Formula, Space group, Theory, Density ρ [g/cm3], Decomposition energy (negative if stable) [meV per atom], Cohesive energy per atom [eV/atom]
As2SrZn2, "P-3m1, #164", r²SCAN, 5.47, -91, 2.90